Computed values

According to r2SCAN+rVV10, InPb$_{2}$Bi [P4/mmm] has a net magnetic moment μ of 0.0 μB per atom.
According to r2SCAN+rVV10, ThRuBi [F-43m] has a net magnetic moment μ of 0.2 μB per atom.
At the PBEsol level, Y$_{3}$V$_{2}$N$_{6}$ [I4/mmm] shows a net magnetic moment μ of 0.0 μB per atom.
At the r2SCAN+D4 level, Ti4O2N3F3 [P1] shows a net magnetic moment μ of 0.0 μB per atom.
According to vdW-DF-cx, Te$_{2}$ICl [R3m] has a net magnetic moment μ of 0.0 μB per atom.
According to r2SCAN+D4, WSBr$_{4}$ [I4] has a net magnetic moment μ of 0.0 μB per atom.
At the r2SCAN+D4 level, Bi2TeO6 [P21/c] shows a net magnetic moment μ of 0.0 μB per atom.
At the r2SCAN+rVV10 level, SrGaH5 [P4/nmm] shows a net magnetic moment μ of 0.0 μB per atom.
At the r2SCAN level, CuAl [Pm$\bar{3}$m] shows a net magnetic moment μ of 0.0 μB per atom.
According to r2SCAN, BaBe$_{2}$B$_{2}$N$_{4}$ [Amm2] has a net magnetic moment μ of 0.0 μB per atom.
According to PBEsol, Li$_{2}$Be$_{4}$Al$_{2}$B$_{3}$ [I4/mmm] has a net magnetic moment μ of 0.0 μB per atom.
At the r2SCAN level, KAcO$_{2}$ [R$\bar{3}$m] shows a net magnetic moment μ of 0.0 μB per atom.
At the r2SCAN level, MgNiAl$_{2}$ [Fm$\bar{3}$m] shows a net magnetic moment μ of 0.0 μB per atom.
At the r2SCAN level, MgGaGe [P-62m] shows a net magnetic moment μ of 0.0 μB per atom.
According to r2SCAN, Hf$_{4}$CuSi$_{4}$ [C2/m] has a net magnetic moment μ of 0.0 μB per atom.
According to r2SCAN, Zn2TiO4 [I212121] has a net magnetic moment μ of 0.0 μB per atom.